Calculated properties

r2SCAN predicts that CsLuCdS3 in Cmcm has a crystallographic density Dx of 5.06 g/cm^3 and an energy relative to the most stable decomposition products of 19 meV atom⁻¹.
r2SCAN gives PtHgCs2Cl6 in I4/mmm a total magnetic moment per atom of 0.00 μ_B/atom.
PBE gives BiTlCl4 in C2/c a crystallographic density Dx of 4.44 g/cm^3, an energy relative to the most stable decomposition products of -5 meV atom⁻¹ and a cohesive energy per atom of 2.77 eV per atom.
r²SCAN+rVV10 gives cinnabar (HgS) in P3221 a total magnetic moment per atom of 0.00 μ_B/atom.
r²SCAN+rVV10 gives TlRbGeTe4 in I-4 a formation enthalpy of -0.36 eV per atom.
r²SCAN+rVV10 gives Eu2BS3Br in P21/m a maximum local magnetic moment of 6.87 Bohr magnetons, a μ0M of 1.02 T and an E(lowest non-FM order) − E(FM) of 3 meV per magnetic atom.
r2SCAN predicts that RuYbCa2O6 in P2_1/c has a largest altermagnetic band splitting of 0.13 eV, a mean altermagnetic band splitting of 0.024 eV and an energy of the lowest non-altermagnetic order relative to the lowest altermagnetic order of 5.0 meV per magnetic atom.
r²SCAN+U predicts that NiBaLi2O4 in I-42m has a crystallographic density Dx of 4.44 g/cm^3 and an energy relative to the most stable decomposition products of 190 meV atom⁻¹.